Simulation summary

With r2SCAN+rVV10, we obtain for an isolated slab with 8 metal-atom layers built from bulk ferroelectric Pca21 ZrO2 in the (101) orientation (polar axis c, with 1 × (O replaced by NH) on each face per 37 Å² cell) (remark: not checked against measurements; it may have no barrier to the lower form; sensitive to the arrangement of H; only metastable) a vacuum level difference between the polar faces (positive minus negative) of -2.28 eV and an ionisation potential shift relative to the clean slab (measured from the bulk valence band maximum, averaged over the two faces) of -0.22 eV.
Calculations on an isolated slab with 8 metal-atom layers built from bulk ferroelectric Pca21 Hf0.5Zr0.5O2 in the (001) orientation (polar axis c, Hf and Zr in alternate planes, with 2 H2O taken up on each face per 26 Å² cell, faces named by its polarization as cut) with HSE06 on r2SCAN+rVV10 geometries (remark: not checked against measurements; the film left that phase as it relaxed, and what it became depends on the search; sensitive to the arrangement of H) yield a vacuum level difference between the polar faces (positive minus negative) of 0.00 eV.
With r2SCAN on r2SCAN+rVV10 geometries, we obtain for an isolated slab with 6 metal-atom layers built from bulk ferroelectric Pca21 HfO2 in the (001) orientation (polar axis c, with 1 H2O taken up on each face and 1 × (H⁺ taken off on the positive face and H⁺ added on the negative face) per 26 Å² cell) (remark: not checked against measurements; sensitive to the arrangement of H) a vacuum level difference between the polar faces (positive minus negative) of 1.22 eV.